Simulation summary

With HSE06 ΔSCF on r2SCAN+rVV10 geometries, we obtain for a Sn atom (in C6H18N3Sn; bonded to 3 N, and to F of the surface) of reacted Sn(NMe2)4 (split into C6H18FN3Sn (with F from the slab, with no bond to the surface) and C2H6N (on Si)) on F-terminated Si(100)-(2×1) (one F per dimer atom) (coverage 0.85 per nm²) (remark: its lab check passed, but had no case like this; its calibration, in a metal, may not carry over; other products may be lower) a core-level Sn 3d5/2 binding energy (from the vacuum level of the adsorbate-free surface, calibrated to one measured line) of 492.70 eV.

With PBEsol ΔSCF on HSE06 geometries, we obtain for an added Sn atom (bonded to 6 O at 2.01 to 2.14 Å; 3.0 Å into the amorphous InGaZnO4 from the interface) at Sn on Ga's site with added F (charge 0; 2.8 Å into the amorphous InGaZnO4 from the interface) in a stack of amorphous Al2O3 on amorphous InGaZnO4 (remark: atoms' shifts narrowly missed their lab check; one small model of the interface; includes a wider rearrangement of the stack) a core-level Sn 3d5/2 binding energy (from the valence band maximum of amorphous InGaZnO4, calibrated to one measured line) of 484.89 eV.

With PBEsol ΔSCF on r2SCAN+rVV10 geometries, we obtain for a Sn atom (in C6H18N3Sn; bonded to 3 N, and to Ge of the surface) of the adsorbed product of the step Sn(NMe2)4 → Sn(NMe2)3* + NMe2* on bare Ge(100) in the p(2×2) buckled-dimer reconstruction (coverage 0.78 per nm²) (remark: its lab check passed, but had no case like this; its calibration, in a metal, may not carry over; the product may have lower forms; less sure, as electrons probably drifted into a level that the hole pulls down) a core-level Sn 3d5/2 binding energy (from the vacuum level of the adsorbate-free surface, calibrated to one measured line) of 491.21 eV.